{"formula": "V2Ni6Ir", "sg": "C2/m, No. 12", "xc": "r²SCAN", "atomic volume [Å³ per atom]": 11.3}
{"formula": "YCoIn4Ga", "sg": "P4/mmm, No. 123", "xc": "r²SCAN", "atomic volume [Å³ per atom]": 21.1}
{"formula": "BaAg2GaSn", "sg": "Imm2, No. 44", "xc": "r²SCAN", "atomic volume [Å³ per atom]": 25.1}
{"formula": "La3Au8Al3", "sg": "C2/m", "xc": "r²SCAN", "atomic volume [Å³ per atom]": 21.2}
{"formula": "CaFe2Ge3", "sg": "Cmcm, No. 63", "xc": "r²SCAN", "atomic volume [Å³ per atom]": 16.8}
{"formula": "C8H20ClLiO8", "sg": "C2/c, No. 15", "xc": "r2SCAN+rVV10", "atomic volume [Å³ per atom]": 8.4}
{"formula": "Ag3In2SbSe6", "sg": "P-3m1", "xc": "r²SCAN", "atomic volume [Å³ per atom]": 22.9}
{"formula": "Tl2B2S5", "sg": "Cmcm, No. 63", "xc": "r2SCAN+rVV10", "atomic volume [Å³ per atom]": 23.6}